{"formula": "intermetallic WMo2Fe", "sg": "Cmmm", "xc": "r2SCAN", "electronic density of states N(EF) with SO coupling [per eV per atom]": 0.51}
{"formula": "Zr2BiP", "sg": "P63/mmc", "xc": "r2SCAN", "electronic density of states N(EF) with SO coupling [per eV per atom]": 0.25}
{"formula": "Hf6Fe2N", "sg": "P21/c", "xc": "r2SCAN", "electronic density of states N(EF) with SO coupling [per eV per atom]": 0.65, "E_coh with spin-orbit coupling [eV atom⁻¹]": 6.02}
{"formula": "Ba2UTaS6", "sg": "R-3m", "xc": "r2SCAN+rVV10", "electronic density of states N(EF) with SO coupling [per eV per atom]": 0.26}
{"formula": "intermetallic HfCoPtZn", "sg": "F-43m", "xc": "r2SCAN", "electronic density of states N(EF) with SO coupling [per eV per atom]": 0.28, "E_coh with spin-orbit coupling [eV atom⁻¹]": 4.97}
{"formula": "intermetallic TaIr2Cu", "sg": "I4/mmm", "xc": "r2SCAN", "electronic density of states N(EF) with SO coupling [per eV per atom]": 0.51, "E_coh with spin-orbit coupling [eV atom⁻¹]": 6.55}
{"formula": "Mn2Pd4Pt3", "sg": "C2/m", "xc": "r2SCAN", "electronic density of states N(EF) with SO coupling [per eV per atom]": 0.84}
{"formula": "lanthanum nickel tin germanide (La2Ni3SnGe4)", "sg": "P-4m2", "xc": "r2SCAN", "electronic density of states N(EF) with SO coupling [per eV per atom]": 0.35}
{"formula": "calcium iridium phosphide (CaIr5P2)", "sg": "Immm", "xc": "r2SCAN", "electronic density of states N(EF) with SO coupling [per eV per atom]": 0.48, "E_coh with spin-orbit coupling [eV atom⁻¹]": 5.67}
{"formula": "manganese tin carbide (Mn3SnC)", "sg": "Pm-3m", "xc": "r2SCAN", "electronic density of states N(EF) with SO coupling [per eV per atom]": 0.76}
{"formula": "Ca2CuSn6", "sg": "Amm2", "xc": "r2SCAN", "electronic density of states N(EF) with SO coupling [per eV per atom]": 0.34}
{"formula": "intermetallic Ca2Pd3Au4", "sg": "Fmmm", "xc": "r2SCAN", "electronic density of states N(EF) with SO coupling [per eV per atom]": 0.29}
{"formula": "intermetallic Ba12SrAu7", "sg": "R-3", "xc": "r2SCAN", "electronic density of states N(EF) with SO coupling [per eV per atom]": 0.77}
{"formula": "intermetallic MgFePdPt", "sg": "F-43m", "xc": "r2SCAN", "electronic density of states N(EF) with SO coupling [per eV per atom]": 0.71}
{"formula": "intermetallic MgPt6Al5", "sg": "C2/m", "xc": "r2SCAN", "electronic density of states N(EF) with SO coupling [per eV per atom]": 0.27, "E_coh with spin-orbit coupling [eV atom⁻¹]": 5.18}
{"formula": "manganese neptunium nitride (MnNp3N6)", "sg": "Cmc21", "xc": "r2SCAN", "electronic density of states N(EF) with SO coupling [per eV per atom]": 0.38}
{"formula": "nickel hafnium nitride (NiHf2N2)", "sg": "I4/mmm", "xc": "r2SCAN", "electronic density of states N(EF) with SO coupling [per eV per atom]": 0.34, "E_coh with spin-orbit coupling [eV atom⁻¹]": 6.79}
{"formula": "SrCuSn2", "sg": "Cmcm", "xc": "r2SCAN", "electronic density of states N(EF) with SO coupling [per eV per atom]": 0.32}
{"formula": "Ba4I3Te2", "sg": "P-3m1", "xc": "r2SCAN+rVV10", "electronic density of states N(EF) with SO coupling [per eV per atom]": 0.21}
{"formula": "lanthanum palladium telluride (La5PdTe4)", "sg": "I4/mmm", "xc": "r2SCAN+rVV10", "electronic density of states N(EF) with SO coupling [per eV per atom]": 0.72}
{"formula": "intermetallic Hf3VRu4", "sg": "P4/mmm", "xc": "r2SCAN", "electronic density of states N(EF) with SO coupling [per eV per atom]": 0.25, "E_coh with spin-orbit coupling [eV atom⁻¹]": 6.57}
{"formula": "intermetallic ZrIrPtCu", "sg": "Pmmm", "xc": "r2SCAN", "electronic density of states N(EF) with SO coupling [per eV per atom]": 0.21, "E_coh with spin-orbit coupling [eV atom⁻¹]": 5.99}
{"formula": "Li4MgPt2Zn", "sg": "P-4m2", "xc": "r2SCAN", "electronic density of states N(EF) with SO coupling [per eV per atom]": 0.27, "E_coh with spin-orbit coupling [eV atom⁻¹]": 3.01}
{"formula": "HgTaS2", "sg": "R-3m", "xc": "r2SCAN+rVV10", "electronic density of states N(EF) with SO coupling [per eV per atom]": 0.42}